{"formula": "hexagonal PbGaCa", "sg": "P6_3/mmc, hexagonal", "xc": "DFT (PBEsol)", "ΔHf [eV/atom]": -0.45}
{"formula": "tetragonal MoV3C4", "sg": "I4/mmm, tetragonal", "xc": "RPA@r2SCAN", "ΔHf [eV/atom]": -0.34}
{"formula": "monoclinic PbTi2KO6", "sg": "C2/c, monoclinic", "xc": "mBEEF", "remark": "doubtful: it includes the strain energy of another functional's geometry", "ΔHf [eV/atom]": -2.57}
{"formula": "hexagonal Co3Fe", "sg": "P6_3/mmc, hexagonal", "xc": "AM05", "remark": "doubtful: it includes the strain energy of another functional's geometry", "ΔHf [eV/atom]": 0.07}
{"formula": "tetragonal Ni3Pt2Fe3Mn2", "sg": "P4/mmm, tetragonal", "xc": "AM05", "remark": "doubtful: it includes the strain energy of another functional's geometry", "ΔHf [eV/atom]": -0.06}
{"formula": "tetragonal ZrHf4N4", "sg": "I4/m, tetragonal", "xc": "optB88-vdW", "remark": "doubtful: it includes the strain energy of another functional's geometry", "ΔHf [eV/atom]": -1.92}
{"formula": "ZnSnSb2", "sg": "I-42d", "xc": "r2SCAN+SOC", "ΔHf [eV/atom]": -0.11}
{"formula": "monoclinic GaSc2YN4", "sg": "Cm, monoclinic", "xc": "PET-OMat-S (machine-learned potential)", "ΔHf [eV/atom]": -1.37}
{"formula": "tetragonal In2CaSe4", "sg": "P-42m, tetragonal", "xc": "DFT (r2SCAN)", "ΔHf [eV/atom]": -1.06}
{"formula": "ZnRhSi2", "sg": "Pmmn", "xc": "DFT (PBEsol)", "ΔHf [eV/atom]": -0.36}
{"formula": "cubic FeGa", "sg": "Pm-3m, cubic", "xc": "DFT (PBEsol)", "ΔHf [eV/atom]": -0.14}
{"formula": "tetragonal Ga5Cr2Ti", "sg": "I4/mmm, tetragonal", "xc": "PET-OMat-S (machine-learned potential)", "remark": "not the ground state", "ΔHf [eV/atom]": -0.10}
{"formula": "tetragonal Sn6ScMg", "sg": "P4/mmm, tetragonal", "xc": "DFT (PBEsol)", "ΔHf [eV/atom]": -0.22}
{"formula": "tetragonal Lu8AsP3Sb4", "sg": "I4/mmm, tetragonal", "xc": "DFT (r2SCAN)", "ΔHf [eV/atom]": -1.39}
{"formula": "Cd2Hg3S5", "sg": "R3m", "xc": "DFT (r2SCAN)", "ΔHf [eV/atom]": -0.43}
{"formula": "tetragonal Pb4CdS5", "sg": "I4/mmm, tetragonal", "xc": "vdW-DF3-opt1", "remark": "doubtful: it includes the strain energy of another functional's geometry", "ΔHf [eV/atom]": -0.64}
{"formula": "triclinic C24H15BiF6O8S8", "sg": "P-1, triclinic", "xc": "rVV10", "ΔHf [eV/atom]": -0.49}
{"formula": "orthorhombic dicobalt carbide", "sg": "Pbcn, orthorhombic", "xc": "DFT (PBEsol)", "ΔHf [eV/atom]": 0.03, "observed": "Co2C (Pnnm): formation enthalpy 16.8 kJ/mol (298 K)"}
{"formula": "tetragonal AgNbHf", "sg": "I4mm, tetragonal", "xc": "DFT (r2SCAN)", "ΔHf [eV/atom]": 0.08}
{"formula": "tetragonal AlZn4Hf5", "sg": "P4/mmm, tetragonal", "xc": "DFT (r2SCAN)", "ΔHf [eV/atom]": -0.24}
{"formula": "YTiAu6", "sg": "Pmm2", "xc": "mBEEF", "remark": "doubtful: it includes the strain energy of another functional's geometry", "ΔHf [eV/atom]": -0.62}
{"formula": "rhombohedral Ni9YLa2", "sg": "R-3m, rhombohedral", "xc": "SevenNet-0 (machine-learned potential)", "ΔHf [eV/atom]": -0.34}
{"formula": "cubic AlFeNbMg", "sg": "F-43m, cubic", "xc": "RPA@r2SCAN", "remark": "doubtful: it includes the strain energy of another functional's geometry", "ΔHf [eV/atom]": -0.09}
{"formula": "orthorhombic ScBiSn2Se5", "sg": "Cmc2_1, orthorhombic", "xc": "DFT (PBEsol)", "ΔHf [eV/atom]": -0.67}
{"formula": "MgHgSn2O6", "sg": "R3", "xc": "DFT (PBEsol)", "ΔHf [eV/atom]": -1.65}
{"formula": "FeCoPd4Pt10", "sg": "C2/m", "xc": "DFT (PBEsol)", "ΔHf [eV/atom]": 0.00}
{"formula": "hexagonal Mg7P3", "sg": "P6_3mc, hexagonal", "xc": "PET-OMat-S (machine-learned potential)", "ΔHf [eV/atom]": -0.36}
{"formula": "monoclinic InSc2YN4", "sg": "P2/m, monoclinic", "xc": "DFT (PBEsol)", "ΔHf [eV/atom]": -1.43}
{"formula": "tetragonal ZnSr4O5", "sg": "I4, tetragonal", "xc": "MACE-MPA-0 (machine-learned potential)", "ΔHf [eV/atom]": -2.50}
{"formula": "rhombohedral HfLa2MgO6", "sg": "R-3, rhombohedral", "xc": "MACE-MPA-0 (machine-learned potential)", "ΔHf [eV/atom]": -3.51}
{"formula": "tetragonal GaFeTi", "sg": "I4mm, tetragonal", "xc": "DFT (PBEsol)", "ΔHf [eV/atom]": -0.39}
{"formula": "trigonal Sn3Zr2S2Se8", "sg": "P3m1, trigonal", "xc": "rev-vdW-DF2", "ΔHf [eV/atom]": -0.79}